First-principles data

In0.8125Ga0.1875As0.0625P0.9375/In0.6875Ga0.3125As0.625P0.375 heterojunction, (001) orientation, at the in-plane lattice constant of InP / HSE06+SOC / electron barrier from the first layer into the second layer: -0.263 eV / hole barrier from the first layer into the second layer: -0.218 eV / theoretical bandgap of the first layer: 1.32 eV / theoretical bandgap of the second layer: 0.836 eV
film of CaHBr(001) on CuGaSe2(101), fit 2 / r2SCAN+rVV10 / ideal work of separation: 0.163 J m-2 / shortest interatomic distance across the interface: 3.42 Å / interfacial dipole shift: -0.0470 eV
NbZr on amorphous Al2O3 / r2SCAN (remark: a learned potential made the glass) / vacuum WF of the gate electrode with the dielectric removed: 3.42 eV / ideal work of separation with unrelaxed surfaces: 3.59 J m-2
Pm-3m LaMg(100) on P-3m1 AgScSe2(10-10) / r2SCAN+rVV10 (remark: this method failed a lab check: work of separation) / ideal work of separation: 2.13 J m-2